pentamolybdenum trisilicide (110) surface in I4/mcm, no. 140, outer planes as cut: Mo2Si2/Mo2/Si/Mo2 at depths of 0.0/1.4/2.3/2.4 Å, axes: 9.7 × 9.7 × 4.9 Å by r²SCAN+rVV10//rev-vdW-DF2 (remark: not checked against measurements) → work function 4.68 eV